First-principles data

At the AM05 level, germanium ditelluride(001) in C2/c, No. 15 (11.5 Å thick layer) (remark: doubtful: it includes the strain energy of another functional's geometry) shows a specific surface energy of 0.30 J/m^2.
At the MACE-MPA-0 (machine-learned potential) level, Pd$_{2}$AuAg$_{2}$In$_{2}$(100) in C2/m, No. 12 (9.1 Å thick layer) (remark: doubtful: the cells may differ in a second way, such as a distortion that only some of them made, so their differences needn't come from the stated change) shows a specific surface energy of 0.80 J/m^2.
At the DFT-r2SCAN level, Ba$_{2}$Ir$_{2}$BGe$_{2}$(010) in C2/m, No. 12 (6.4 Å thick layer) shows a specific surface energy of 1.10 J/m^2.
At the TM level, YSc$_{4}$(110) in I4/m, No. 87 (10.4 Å thick layer) (remark: doubtful: it includes the strain energy of another functional's geometry) shows a specific surface energy of 1.49 J/m^2.
According to DFT-HSE06, Ti$_{2}$Ta$_{2}$C$_{3}$(001) in C2/m, No. 12 (10.4 Å thick layer) (remark: doubtful: it includes the strain energy of another functional's geometry) has a specific surface energy of 2.41 J/m^2.
At the vdW-DF3-opt2 level, CaZn$_{4}$Al$_{2}$(101) in I4/mmm, No. 139 (4.1 Å thick layer) (remark: doubtful: it includes the strain energy of another functional's geometry) shows a specific surface energy of 0.99 J/m^2.
At the PET-OMat-S (machine-learned potential) level, the (10-10) surface of TiMn2O6 in P-31m (16.5 Å film) (remark: not the ground state) shows a specific surface energy of 1.60 J/m^2.
At the HSEsol+SOC level, Au$_{3}$Ag$_{4}$In$_{2}$(001) in C2/m, No. 12 (8.2 Å thick layer) (remark: doubtful: it includes the strain energy of another functional's geometry) shows a specific surface energy of 1.19 J/m^2.
At the PET-OMat-S (machine-learned potential) level, Nb$_{2}$RhCo(110) in P4/mmm, No. 123 (4.0 Å thick layer) shows a specific surface energy of 2.16 J/m^2.
According to MACE-MPA-0 (machine-learned potential), TiVMo$_{2}$N$_{4}$(11-20) in P3m1, No. 156 (5.6 Å thick layer) has a specific surface energy of 1.80 J/m^2.
At the SevenNet-l3i5 (machine-learned potential) level, La$_{2}$Pd$_{6}$Al(10-10) in P-3m1, No. 164 (14.9 Å thick layer) shows a specific surface energy of 0.94 J/m^2.
According to DFT-r2SCAN, the (110) surface of Ta8Ru in I4/mmm (20.7 Å film) has a specific surface energy of 2.74 J/m^2.
At the TM level, CaCuP$_{2}$(100) in Cmcm, No. 63 (10.2 Å thick layer) (remark: doubtful: it includes the strain energy of another functional's geometry) shows a specific surface energy of 1.06 J/m^2.
According to DFT-HSE06, Sc$_{2}$S$_{2}$Te(010) in Immm, No. 71 (12.6 Å thick layer) has a specific surface energy of 0.37 J/m^2.
At the r²SCAN+D3(BJ)-ATM+SOC level, the (100) surface of Cs2TlSb in Imm2 (6.9 Å film) (remark: doubtful: it includes the strain energy of another functional's geometry) shows a specific surface energy of 0.34 J/m^2.
According to DFT-HSE06, LaPtPdIn(11-20) in P-6m2, No. 187 (4.6 Å thick layer) (remark: doubtful: it includes the strain energy of another functional's geometry) has a specific surface energy of 1.04 J/m^2.
According to DFT-r2SCAN, ScHfCoZn(110) in P4mm, No. 99 (6.7 Å thick layer) has a specific surface energy of 1.78 J/m^2.
At the MACE-MPA-0 (machine-learned potential) level, Mn$_{5}$Fe(010) in Cmmm, No. 65 (10.6 Å thick layer) shows a specific surface energy of 2.59 J/m^2.
According to DFT-PBEsol, ordered Mg$_{0.2}$Cd$_{0.4}$Zn$_{0.4}$S(010) in Cm, No. 8 (5.9 Å thick layer) has a specific surface energy of 0.52 J/m^2.
At the DFT-HSE06 level, Sc$_{2}$AgGa$_{2}$(010) in C2/m, No. 12 (4.2 Å thick layer) (remark: doubtful: it includes the strain energy of another functional's geometry) shows a specific surface energy of 1.40 J/m^2.
At the DFT-r2SCAN level, the (11-20) surface of Zr4Sn2CN in P-3m1 (8.3 Å film) shows a specific surface energy of 1.73 J/m^2.
According to r²SCAN+SOC, SrRuPF(101) in P4/nmm, No. 129 (14.5 Å thick layer) (remark: doubtful: it includes the strain energy of another functional's geometry) has a specific surface energy of 1.18 J/m^2.
At the r²SCAN+SOC level, ZrNb$_{2}$CN$_{2}$(10-10) in P-3m1, No. 164 (5.5 Å thick layer) (remark: doubtful: it includes the strain energy of another functional's geometry) shows a specific surface energy of 2.43 J/m^2.
Experiment gives Ga (Cmce) a mean surface energy of 0.77 J/m² (293 K). According to MACE-MPA-0 (machine-learned potential), the (110) surface of Ga-III in I4/mmm (18.0 Å film) has a specific surface energy of 0.51 J/m^2.